Simulation summary

We ran scalar-relativistic r2SCAN on an isolated pair of neutral Sc and Kr atoms (lowest electronic state found, positive if the Kr end is positive) and found that its electric dipole moment μ(r = 1.2 Å) is 0.27 D, its electric dipole moment μ(r = 1.3 Å) is -0.50 D, its electric dipole moment μ(r = 1.4 Å) is -0.46 D, its electric dipole moment μ(r = 1.5 Å) is -0.17 D, its electric dipole moment μ(r = 1.6 Å) is 0.27 D and its electric dipole moment μ(r = 1.8 Å) is 1.41 D. We ran scalar-relativistic r2SCAN on a single gas-phase pair of neutral Cd and Re atoms (lowest electronic state found, positive if the Re end is positive) and found that its electric dipole moment μ(r = 1.5 Å) is 1.56 D, its electric dipole moment μ(r = 1.6 Å) is 2.10 D, its electric dipole moment μ(r = 1.8 Å) is 1.22 D, its electric dipole moment μ(r = 2 Å) is 0.56 D, its electric dipole moment μ(r = 2.2 Å) is 0.51 D and its electric dipole moment μ(r = 2.4 Å) is 0.38 D. We ran scalar-relativistic r2SCAN on an isolated pair of neutral Mg and Ti atoms (lowest electronic state found, positive if the Ti end is positive) and found that its electric dipole moment μ(r = 1 Å) is 1.20 D, its electric dipole moment μ(r = 1.1 Å) is 1.85 D, its electric dipole moment μ(r = 1.2 Å) is 2.22 D, its electric dipole moment μ(r = 1.3 Å) is 2.49 D, its electric dipole moment μ(r = 1.4 Å) is 2.68 D and its electric dipole moment μ(r = 1.5 Å) is 3.13 D. When gaseous MoO2Cl2(SMe2) is calculated with PBE0-D3(BJ), the electric dipole moment is 5.54 D, the energy of the highest-lying occupied molecular orbital is -8.10 eV, the calculated E_LUMO − E_HOMO is 4.79 eV, the E_ZPE is 229.2 kJ/mol, the standard molar entropy S°_m(298 K) is 459 J/(mol K) and the harmonic wavenumber of the strongest infrared band is 998 cm⁻¹. When a single gas-phase pair of neutral O and Ir atoms (lowest electronic state found, positive if the Ir end is positive) is calculated with scalar-relativistic r2SCAN, the electric dipole moment μ(r = 0.5 Å) is -1.31 D, the electric dipole moment μ(r = 0.6 Å) is -1.53 D, the electric dipole moment μ(r = 0.7 Å) is -3.89 D, the electric dipole moment μ(r = 0.8 Å) is -3.44 D, the electric dipole moment μ(r = 0.9 Å) is -3.13 D and the electric dipole moment μ(r = 1 Å) is -2.77 D. When gaseous Ru(triaz)3 (triaz: 1,3-diisopropyltriazenido) is calculated with PBE0-D3(BJ), the electric dipole moment is 0.46 D, the energy of the highest-lying occupied molecular orbital is -5.63 eV, the calculated E_LUMO − E_HOMO is 3.33 eV, the E_ZPE is 1620.3 kJ/mol, the standard molar entropy S°_m(298 K) is 857 J/(mol K) and the harmonic wavenumber of the strongest infrared band is 1331 cm⁻¹. We ran ωB97M-V without VV10//ωB97X-D3(BJ) on gaseous GeCl2(SMe2) (name: dichloro(dimethyl sulfide)germanium) and found that its μ is 4.99 D. When gaseous Al(iPr-amd)(CH3)2 (iPr-amd: N,N'-diisopropylacetamidinate) is calculated with PBE0-D3(BJ), the dipole moment μ is 3.86 D, the highest occupied molecular orbital (HOMO) level is -6.17 eV, the calculated frontier orbital energy gap is 5.78 eV, the ZPVE is 829.9 kJ/mol and the S° at 298 K is 579 J/(mol K). When a single gas-phase pair of neutral La and Pt atoms (lowest electronic state found, positive if the Pt end is positive) is calculated with scalar-relativistic r2SCAN, the electric dipole moment μ(r = 0.4 Å) is -3.68 D, the electric dipole moment μ(r = 0.45 Å) is -3.15 D, the electric dipole moment μ(r = 0.5 Å) is -1.19 D, the electric dipole moment μ(r = 0.6 Å) is -3.12 D, the electric dipole moment μ(r = 0.7 Å) is -2.35 D and the electric dipole moment μ(r = 0.8 Å) is 3.44 D. When an isolated pair of neutral As and Hf atoms (lowest electronic state found, positive if the Hf end is positive) is calculated with scalar-relativistic r2SCAN, the electric dipole moment μ(r = 0.8 Å) is 3.58 D, the electric dipole moment μ(r = 0.9 Å) is 0.60 D, the electric dipole moment μ(r = 1 Å) is 0.98 D, the electric dipole moment μ(r = 1.1 Å) is 1.27 D, the electric dipole moment μ(r = 1.2 Å) is 1.40 D and the electric dipole moment μ(r = 1.3 Å) is -0.90 D. We ran ωB97M-V without VV10//ωB97X-D3(BJ) on gaseous YCl3(OH2) (name: aquatrichloroyttrium) and found that its μ is 4.77 D. When gaseous Ir(acac)3 (name: tris(acetylacetonato)iridium) is calculated with ωB97M-V without VV10//ωB97X-D3(BJ), the μ is 0.01 D.